{"formula": "slab model of the monoclinic ZrO2 (-101) surface (P21/c, free-standing, 12 cation layers)", "case": "bare", "xc": "one-shot HSE06 on r2SCAN+rVV10 orbitals and geometries", "remark": "not checked against measurements", "E_surf (mean of both faces) [J m-2]": 1.37, "E_rel (reference: bulk monoclinic P21/c) [meV per cation]": 251.4}